DFT results

formula & space group & functional & remark & result & observed \\
\hline
empressite (AgTe) & - & r2SCAN0 & - & theoretical energy gap 1.63 eV & band gap 0.73 eV (orthorhombic) \\
post-perovskite CaIrO3 & - & PBE0 & - & formation enthalpy -1.76 eV atom⁻¹ & - \\
K3GdF6 & P21/c, #14 & r2SCAN+D4 & the highest polar mode's & ωTO(Γ) 380 1/cm & - \\
Ba2ZrS4 & I4/mmm & r2SCAN+D3 & - & formation enthalpy -2.25 eV atom⁻¹ & - \\